DFT results

a-InGaZnO (In:Ga:Zn = 1:4:1), O atom (neighbours Ga at 1.87 Å (which has 4 O), Ga at 1.92 Å (5 O), Ga at 1.94 Å (4 O), In at 2.62 Å (6 O)), defect-free, quenched sample 2, 1 eV broadening, energy scale calibrated to ZnO's measured peak | r2SCAN with half a core hole (remark: not checked against measurements; a learned potential made the glass) | X-ray absorption cross section at the single peak of the oxygen K edge 1.44 Mb
amorphous ternary oxide containing indium and gallium in a mole ratio of 2 to 1, O atom (of a hydroxyl; neighbours In at 2.18 Å (which has 6 O), Ga at 2.24 Å (6 O), In at 2.25 Å (6 O); H at 0.979 Å; 0.98 Å from the defect) at interstitial H (charge +1; as a hydroxyl; nearest metals Ga at 2.6 Å, In at 2.7 Å, In at 2.8 Å, In at 2.8 Å and Ga at 3.1 Å), 1 eV broadening, energy scale calibrated to ZnO's measured peak | r2SCAN with half a core hole (remark: not checked against measurements; a learned potential made the glass) | O K-edge absorption cross section at the 1st of 2 peaks 1.24 Mb | absolute height of the 2nd of 2 peaks in the oxygen K-edge absorption spectrum 1.19 Mb
amorphous In-Ga-Zn oxide (In:Ga:Zn = 3:2:1), mean spectrum of 8 random O atoms, defect-free, quenched sample 3, 1 eV broadening, energy scale calibrated to ZnO's measured peak | r2SCAN with half a core hole (remark: not checked against measurements; a learned potential made the glass) | O K-edge absorption cross section at the 1st of 2 peaks 0.89 Mb | absolute height of the 2nd of 2 peaks in the oxygen K-edge absorption spectrum 0.96 Mb
amorphous ternary oxide containing gallium and zinc in a mole ratio of 1 to 5, O atom (of a hydroxyl; neighbours Ga at 1.90 Å (which has 4 O), Zn at 2.08 Å (4 O), Zn at 2.26 Å (5 O); H at 1.012 Å; 1.01 Å from the defect) at interstitial H (charge +1; as a hydroxyl; nearest metals Ga at 2.4 Å, Zn at 2.4 Å, Zn at 2.5 Å, Ga at 2.6 Å and Zn at 2.7 Å), 1 eV broadening, energy scale calibrated to ZnO's measured peak | r2SCAN with a full core hole (remark: not checked against measurements; a learned potential made the glass) | O K-edge absorption cross section at the 1st of 2 peaks 1.30 Mb | absolute height of the 2nd of 2 peaks in the oxygen K-edge absorption spectrum 1.30 Mb
a-InGaZnO4 model prepared by cooling at 270 K/ps, O atom (neighbours Zn at 1.97 Å (which has 4 O), In at 2.07 Å (5 O), Zn at 2.07 Å (4 O), In at 2.20 Å (5 O)), defect-free, quenched sample 5, 1 eV broadening, energy scale calibrated to ZnO's measured peak | r2SCAN with a full core hole (remark: not checked against measurements; a learned potential made the glass) | O K-edge absorption cross section at the 1st of 3 peaks 0.97 Mb | absolute height of the 2nd of 3 peaks in the oxygen K-edge absorption spectrum 1.21 Mb | maximum cross-section of the 3rd of 3 peaks in the O K-edge absorption spectrum 0.39 Mb
amorphous ternary oxide containing indium and zinc in a mole ratio of 5 to 1, O atom (neighbours In at 2.12 Å (which has 6 O), In at 2.19 Å (5 O), In at 2.27 Å (6 O)), defect-free, quenched sample 4, 1 eV broadening, energy scale calibrated to ZnO's measured peak | r2SCAN with a full core hole (remark: not checked against measurements; a learned potential made the glass) | O K-edge absorption cross section at the 1st of 2 peaks 0.92 Mb | absolute height of the 2nd of 2 peaks in the oxygen K-edge absorption spectrum 1.02 Mb
amorphous ternary oxide containing gallium and zinc in a mole ratio of 5 to 1, O atom (neighbours Ga at 1.83 Å (which has 4 O), Ga at 1.87 Å (4 O), Ga at 1.89 Å (5 O)), defect-free, quenched sample 8, 1 eV broadening, energy scale calibrated to ZnO's measured peak | r2SCAN with a full core hole (remark: not checked against measurements; a learned potential made the glass) | O K-edge absorption cross section at the 1st of 2 peaks 1.42 Mb | absolute height of the 2nd of 2 peaks in the oxygen K-edge absorption spectrum 0.38 Mb
amorphous ternary oxide containing indium and gallium in a mole ratio of 1 to 1, O atom (neighbours Ga at 1.91 Å (which has 5 O), In at 2.04 Å (5 O), In at 2.13 Å (6 O)), defect-free, quenched sample 6, 1 eV broadening, energy scale calibrated to ZnO's measured peak | LAK with a full core hole on r2SCAN geometries (remark: not checked against measurements; a learned potential made the glass) | O K-edge absorption cross section at the 1st of 3 peaks 0.73 Mb | absolute height of the 2nd of 3 peaks in the oxygen K-edge absorption spectrum 0.93 Mb | maximum cross-section of the 3rd of 3 peaks in the O K-edge absorption spectrum 0.35 Mb
a-InGaZnO (In:Ga:Zn = 1:3:6), O atom (neighbours Ga at 1.83 Å (which has 4 O), Zn at 1.85 Å (3 O), Zn at 2.01 Å (4 O); 2.59 Å from the defect) at an O vacancy (charge 0; the missing O was bonded to 2 Ga and 1 Zn; nearest metals Ga at 1.5 Å, Ga at 1.6 Å, Zn at 2.4 Å, Ga at 3.3 Å and Zn at 3.5 Å), 1 eV broadening, energy scale calibrated to ZnO's measured peak | r2SCAN with half a core hole (remark: not checked against measurements; a learned potential made the glass) | O K-edge absorption cross section at the 1st of 3 peaks 1.05 Mb | absolute height of the 2nd of 3 peaks in the oxygen K-edge absorption spectrum 0.89 Mb | maximum cross-section of the 3rd of 3 peaks in the O K-edge absorption spectrum 0.61 Mb
amorphous In-Zn oxide (In:Zn = 1:2), O atom (neighbours Zn at 1.92 Å (which has 4 O), Zn at 2.13 Å (5 O), In at 2.19 Å (6 O), In at 2.24 Å (5 O)), defect-free, quenched sample 4, 1 eV broadening, energy scale calibrated to ZnO's measured peak | r2SCAN with half a core hole (remark: not checked against measurements; a learned potential made the glass) | O K-edge absorption cross section at the 1st of 4 peaks 1.14 Mb | absolute height of the 2nd of 4 peaks in the oxygen K-edge absorption spectrum 0.70 Mb | maximum cross-section of the 3rd of 4 peaks in the O K-edge absorption spectrum 0.81 Mb | O K-edge absorption cross section at the 4th of 4 peaks 0.46 Mb
amorphous ternary oxide containing indium and zinc in a mole ratio of 1 to 5, O atom (neighbours Zn at 1.96 Å (which has 4 O), Zn at 2.03 Å (4 O), Zn at 2.03 Å (4 O), In at 2.16 Å (5 O)), defect-free, quenched sample 6, rearranged to a lower form, 1 eV broadening, energy scale calibrated to ZnO's measured peak | r2SCAN with half a core hole (remark: not checked against measurements; a learned potential made the glass) | O K-edge absorption cross section at the 1st of 5 peaks 1.11 Mb | absolute height of the 2nd of 5 peaks in the oxygen K-edge absorption spectrum 0.93 Mb | maximum cross-section of the 3rd of 5 peaks in the O K-edge absorption spectrum 0.83 Mb | O K-edge absorption cross section at the 4th of 5 peaks 0.61 Mb | O K-edge absorption cross section at the 5th of 5 peaks 0.49 Mb
amorphous In-Ga-Zn oxide (In:Ga:Zn = 2:3:1), O atom (neighbours Ga at 1.86 Å (which has 4 O), Zn at 1.88 Å (4 O), In at 2.10 Å (6 O)), defect-free, quenched sample 8, 1 eV broadening, energy scale calibrated to ZnO's measured peak | r2SCAN with a full core hole (remark: not checked against measurements; a learned potential made the glass) | O K-edge absorption cross section at the 1st of 2 peaks 1.10 Mb | absolute height of the 2nd of 2 peaks in the oxygen K-edge absorption spectrum 0.70 Mb
amorphous In-Ga oxide (In:Ga = 1:2), O atom (neighbours Ga at 1.86 Å (which has 4 O), In at 2.02 Å (4 O), In at 2.34 Å (5 O); 1.7 Å from the defect) at an O vacancy (charge +2; the missing O was bonded to 2 In and 1 Ga; nearest metals In at 1.6 Å, Ga at 2.6 Å, In at 2.6 Å, Ga at 3.1 Å and Ga at 3.6 Å), 1 eV broadening, energy scale calibrated to ZnO's measured peak | r2SCAN with half a core hole (remark: not checked against measurements; a learned potential made the glass; includes a lasting rearrangement of the glass) | O K-edge absorption cross section at the 1st of 3 peaks 1.11 Mb | absolute height of the 2nd of 3 peaks in the oxygen K-edge absorption spectrum 0.92 Mb | maximum cross-section of the 3rd of 3 peaks in the O K-edge absorption spectrum 0.76 Mb
a-InGaZnO (In:Ga:Zn = 5:1:6), mean spectrum of 56 random O atoms, defect-free, 1 eV broadening, energy scale calibrated to ZnO's measured peak | r2SCAN with half a core hole (remark: not checked against measurements; a learned potential made the glass) | O K-edge absorption cross section at the 1st of 2 peaks 0.92 Mb | absolute height of the 2nd of 2 peaks in the oxygen K-edge absorption spectrum 0.90 Mb
amorphous In-Ga-Zn oxide (In:Ga:Zn = 2:1:2), O atom (neighbours Ga at 1.82 Å (which has 4 O), Zn at 2.01 Å (4 O), In at 2.28 Å (5 O), In at 2.46 Å (6 O); 3.28 Å from the defect) at an O vacancy (charge +2; the missing O was bonded to 3 In; nearest metals In at 2.3 Å, In at 2.4 Å, In at 2.5 Å, Zn at 3.2 Å and In at 3.4 Å), 1 eV broadening, energy scale calibrated to ZnO's measured peak | r2SCAN with a full core hole (remark: not checked against measurements; a learned potential made the glass; includes a lasting rearrangement of the glass) | O K-edge absorption cross section at the 1st of 2 peaks 1.14 Mb | absolute height of the 2nd of 2 peaks in the oxygen K-edge absorption spectrum 0.71 Mb
amorphous In-Ga-Zn oxide (In:Ga:Zn = 2:1:3), O atom (neighbours In at 2.12 Å (which has 6 O), In at 2.13 Å (6 O), In at 2.21 Å (6 O), In at 2.26 Å (6 O)), defect-free, quenched sample 7, 1 eV broadening, energy scale calibrated to ZnO's measured peak | r2SCAN with half a core hole (remark: not checked against measurements; a learned potential made the glass) | O K-edge absorption cross section at the 1st of 3 peaks 1.28 Mb | absolute height of the 2nd of 3 peaks in the oxygen K-edge absorption spectrum 1.00 Mb | maximum cross-section of the 3rd of 3 peaks in the O K-edge absorption spectrum 0.98 Mb
amorphous ternary oxide containing indium and zinc in a mole ratio of 1 to 3, O atom (neighbours Zn at 1.94 Å (which has 4 O), Zn at 1.95 Å (5 O), Zn at 1.96 Å (4 O), Zn at 2.04 Å (4 O)), defect-free, quenched sample 7, 1 eV broadening, energy scale calibrated to ZnO's measured peak | r2SCAN with half a core hole (remark: not checked against measurements; a learned potential made the glass) | O K-edge absorption cross section at the 1st of 4 peaks 0.82 Mb | absolute height of the 2nd of 4 peaks in the oxygen K-edge absorption spectrum 1.09 Mb | maximum cross-section of the 3rd of 4 peaks in the O K-edge absorption spectrum 0.82 Mb | O K-edge absorption cross section at the 4th of 4 peaks 0.47 Mb